Calculated properties

gaseous GaCl2(iPr-amd), name: dichloro(N,N'-diisopropylacetamidinato)gallium by G0W0@ωB97X-D3(BJ)//ωB97X-D3(BJ) (remark: not checked against measurements) => binding energy of occupied level 20 counted down from the HOMO, degenerate levels counted once 20.7 eV, binding energy of occupied level 21 counted down from the HOMO, degenerate levels counted once 22.7 eV, binding energy of occupied level 22 counted down from the HOMO, degenerate levels counted once 23.6 eV, binding energy of occupied level 23 counted down from the HOMO, degenerate levels counted once 24.0 eV, binding energy of occupied level 24 counted down from the HOMO, degenerate levels counted once 24.2 eV, binding energy of occupied level 25 counted down from the HOMO, degenerate levels counted once 25.9 eV
gaseous GaCl2(NEt2), name: dichloro(diethylamido)gallium by G0W0@ωB97X-D3(BJ)//ωB97X-D3(BJ) (remark: not checked against measurements) => binding energy of occupied level 20 counted down from the HOMO, degenerate levels counted once 24.6 eV, binding energy of occupied level 21 counted down from the HOMO, degenerate levels counted once 25.0 eV, binding energy of occupied level 22 counted down from the HOMO, degenerate levels counted once 26.9 eV, binding energy of occupied level 23 counted down from the HOMO, degenerate levels counted once 27.2 eV, binding energy of occupied level 24 counted down from the HOMO, degenerate levels counted once 27.3 eV, binding energy of occupied level 25 counted down from the HOMO, degenerate levels counted once 28.2 eV